HgTaS2 in P-6m2 was studied in r2SCAN+rVV10, where its formation energy per atom equals -0.9 eV atom⁻¹. Within r²SCAN, ZnLi2Ge2Si2 in #82 is found to have a formation energy per atom of -0.1 eV atom⁻¹. Within r²SCAN, L21 VMn2Si is found to have a theoretical density of 7.03 g/cm3, a ΔE vs. competing phases of -23 meV/atom, a cohesive energy of 4.35 eV atom⁻¹ and a density of states at the Fermi energy of 0.44 per eV per atom. TiUPa in #194 was studied in GGA-PBE, where its formation energy per atom equals 0.0 eV atom⁻¹.